r2SCAN predicts that Cu2LiP2 [I4/mmm, #139] has a G-modulus of 41 GPa and an elastic modulus of 108 GPa.

r2SCAN predicts that Li2CdSiO4 [Pnma] has a G-modulus of 43 GPa and an elastic modulus of 110 GPa.

r2SCAN+rVV10 predicts that DyTe4Tl [P4/nbm, #125] has a G-modulus of 21 GPa and an elastic modulus of 52 GPa.

r2SCAN gives As3SeZr2 [P4mm, #99] a G-modulus of 63 GPa and an elastic modulus of 160 GPa.

r2SCAN gives C4MoTa4 [I4/m, #87] a G-modulus of 196 GPa and an elastic modulus of 480 GPa.

r2SCAN+rVV10 gives AuBi [P6_3/mmc, #194] a G-modulus of 18 GPa and an elastic modulus of 52 GPa.

r2SCAN gives Sc5Cu2 [C2/c] a G-modulus of 28 GPa and an elastic modulus of 73 GPa.

r2SCAN gives Ge2HfO6 [C2/c, #15] a G-modulus of 49 GPa and an elastic modulus of 125 GPa.